When an O atom (bonded to 2 In and 1 Ga at 1.85 to 2.06 Å) in underdense amorphous InGaZnO4 of density 5.53 g/cm³ (non-defective cell, melt-quench realization 5) is calculated with r2SCAN (remark: such values missed their lab check; a learned potential made the glass), the quadrupole coupling C_Q of ¹⁷O is 4.19 MHz and the field-gradient asymmetry η is 0.58.